compound, system, functional, remark, log10 of an upper bound on the high-pressure rate constant in s⁻¹ (200 °C), log10 of an upper bound on the high-pressure rate constant in s⁻¹ (300 °C), log10 of an upper bound on the high-pressure rate constant in s⁻¹ (400 °C)
gas-phase reaction Ti(OMe)3(OiPr) → Ti(OMe)3 + OiPr, -, a collision-limit estimate on r2SCAN-D4//PBE0-D3(BJ), not checked against measurements, -24.6, -16.8, -11.3
gas-phase reaction Pt(Me-amd)2 → Pt(Me-amd) + Me-amd, "Me-amd: N,N'-dimethylacetamidinato", a collision-limit estimate on CCSD(T)//PBE0-D3(BJ), not checked against measurements; the program warned about an electronic state, -30.7, -21.6, -15.1